Simulation summary

* elementary step cyclo[C(CHCH)CHCHCHCHCH]* → cyclo[C(CCH)CHCHCHCHCH]* + H* on the Mo(110) surface: RPBE//rev-vdW-DF2 activation barrier from the adsorbed reactant 0.51 eV
* CH3C(C)CHC(C)CH3(a) → CH3C(C)CHC(C)CH2(a) + H(a) on the Ru(0001) facet: RPBE//rev-vdW-DF2 activation barrier from the adsorbed reactant 1.23 eV